{"formula": "ordered Ta₀.₂₅Nb₀.₇₅N", "sg": "P-6m2", "xc": "DFT (PBEsol)", "lattice constant a [Å]": 2.955, "lattice constant c [Å]": 11.04, "density [g/cm³]": 10.26, "mean distance to the nearest neighbour [Å]": 2.191, "shortest distance between two atoms [Å]": 2.190}
{"formula": "ordered Mg₀.₅Hg₀.₅Se₀.₂₅S₀.₇₅", "sg": "Fmm2", "xc": "DFT (PBEsol)", "mean distance from Se to its 4 nearest neighbours [Å]": 2.601}
{"formula": "SnSi₂", "sg": "I4/mmm", "case": "(1 1 0) facet, 4.7 Å film", "xc": "PW91+SOC", "work function [eV]": 4.24}
{"formula": "Fe4Co", "sg": "C2/c", "case": "(001) surface, 8.8 Å film", "xc": "revPBE", "remark": "doubtful", "work function [eV]": 4.03}
{"formula": "Ge₅Si₉", "sg": "P1", "case": "V_Ge⁰ defect (site 1 of 5), 28-atom cell", "xc": "hybrid DFT (HSE06)", "calculated gap between filled and empty levels [eV]": 0.000}
{"formula": "alpha-LiAlO2", "sg": "R-3m", "case": "(11-20) surface, 4.2 Å film", "xc": "HSE06@PBE", "ionization potential [eV]": 6.59}
{"formula": "TiHf₂CN₂", "sg": "P3m1", "case": "V_Ti⁰ defect, 24-atom cell", "xc": "DFT (r2SCAN)", "mean outward shift of the defect site's first shell of neighbours [Å]": 0.093, "largest shift of a host atom [Å]": 0.114}
{"formula": "Na3BSe3", "sg": "C2/c", "xc": "DFT (r2SCAN)", "mean electron effective mass [electron masses]": 1.49}